Simulation summary

compound & space group & theory & result \\
\hline
Au₄MgY₂Ca & R-3m & DFT-r2SCAN & Ca 3d PDOS at E_F (states/eV/Ca atom) 0.34; Y 4d PDOS at E_F (states/eV/Y atom) 0.83; Au 5d PDOS at E_F (states/eV/Au atom) 0.065 \\
Sc2PtZn & P4/mmm & DFT-r2SCAN & Sc 3d PDOS at E_F (states/eV/Sc atom) 0.73; Pt 5d PDOS at E_F (states/eV/Pt atom) 0.18; Zn 3d PDOS at E_F (states/eV/Zn atom) 0.017 \\
MnV₂ & I4/mmm & DFT-r2SCAN & V 3d PDOS at E_F (states/eV/V atom) 0.47; Mn 3d PDOS at E_F (states/eV/Mn atom) 0.25 \\
Ag₂LaSb₂ & Cmcm & r2SCAN+rVV10 & La 5d PDOS at E_F (states/eV/La atom) 0.37; La 4f PDOS at E_F (states/eV/La atom) 0.073; Ag 4d PDOS at E_F (states/eV/Ag atom) 0.038; Sb 5s PDOS at E_F (states/eV/Sb atom) 0.028; Sb 5p PDOS at E_F (states/eV/Sb atom) 0.31 \\
In₄Au₃MgSr₂ & P-4m2 & DFT-r2SCAN & Sr 4d PDOS at E_F (states/eV/Sr atom) 0.50; Au 5d PDOS at E_F (states/eV/Au atom) 0.093; In 5s PDOS at E_F (states/eV/In atom) 0.050; In 5p PDOS at E_F (states/eV/In atom) 0.70 \\
CoY₂Sb & P2₁/m & DFT-r2SCAN & Y 4d PDOS at E_F (states/eV/Y atom) 0.66; Co 3d PDOS at E_F (states/eV/Co atom) 0.61; Sb 5s PDOS at E_F (states/eV/Sb atom) 0.015; Sb 5p PDOS at E_F (states/eV/Sb atom) 0.099 \\
In₂La₃Ge & P-3m1 & DFT-r2SCAN & La 5d PDOS at E_F (states/eV/La atom) 0.50; La 4f PDOS at E_F (states/eV/La atom) 0.089; In 5s PDOS at E_F (states/eV/In atom) 0.042; In 5p PDOS at E_F (states/eV/In atom) 0.26; Ge 4s PDOS at E_F (states/eV/Ge atom) 0.031; Ge 4p PDOS at E_F (states/eV/Ge atom) 0.19 \\
TaZrSi₂As₂ & P4mm & DFT-r2SCAN & Zr 4d PDOS at E_F (states/eV/Zr atom) 0.41; Ta 5d PDOS at E_F (states/eV/Ta atom) 0.37; Si 3p PDOS at E_F (states/eV/Si atom) 0.11; As 4s PDOS at E_F (states/eV/As atom) 0.018; As 4p PDOS at E_F (states/eV/As atom) 0.16 \\
Pt₄La₃Sb₄ & Immm & DFT-r2SCAN & La 5d PDOS at E_F (states/eV/La atom) 0.44; La 4f PDOS at E_F (states/eV/La atom) 0.050; Pt 5d PDOS at E_F (states/eV/Pt atom) 0.19; Sb 5s PDOS at E_F (states/eV/Sb atom) 0.017; Sb 5p PDOS at E_F (states/eV/Sb atom) 0.16 \\
Rh₃Ni₃V₂ & Pmmm & DFT-r2SCAN & V 3d PDOS at E_F (states/eV/V atom) 0.99; Ni 3d PDOS at E_F (states/eV/Ni atom) 0.77; Rh 4d PDOS at E_F (states/eV/Rh atom) 0.46 \\
PdRhRuTa & Pmmm & DFT-r2SCAN & Ta 5d PDOS at E_F (states/eV/Ta atom) 0.23; Ru 4d PDOS at E_F (states/eV/Ru atom) 0.96; Rh 4d PDOS at E_F (states/eV/Rh atom) 0.76; Pd 4d PDOS at E_F (states/eV/Pd atom) 0.35 \\
ordered Hf₀.₂₅Zr₀.₇₅Nb₂ & R3m & DFT-r2SCAN & Hf 5d PDOS at E_F (states/eV/Hf atom) 1.86; Zr 4d PDOS at E_F (states/eV/Zr atom) 1.83; Nb 4d PDOS at E_F (states/eV/Nb atom) 1.39 \\
FeY₂B₆ & Pbam & DFT-r2SCAN & Y 4d PDOS at E_F (states/eV/Y atom) 0.19; Fe 3d PDOS at E_F (states/eV/Fe atom) 0.37; B 2p PDOS at E_F (states/eV/B atom) 0.039 \\
G-phase Fe₁₆Nb₆Si₇ & - & DFT-r2SCAN & Nb 4d PDOS at E_F (states/eV/Nb atom) 0.63; Fe 3d PDOS at E_F (states/eV/Fe atom) 0.68; Si 3p PDOS at E_F (states/eV/Si atom) 0.14 \\
Au₂Sr₂Ge & C2/m & DFT-r2SCAN & Sr 4d PDOS at E_F (states/eV/Sr atom) 0.35; Au 5d PDOS at E_F (states/eV/Au atom) 0.088; Ge 4s PDOS at E_F (states/eV/Ge atom) 0.013; Ge 4p PDOS at E_F (states/eV/Ge atom) 0.85 \\
Pd2Ag5Al & Pbam & DFT-r2SCAN & Pd 4d PDOS at E_F (states/eV/Pd atom) 0.23; Ag 4d PDOS at E_F (states/eV/Ag atom) 0.044; Al 3p PDOS at E_F (states/eV/Al atom) 0.52 \\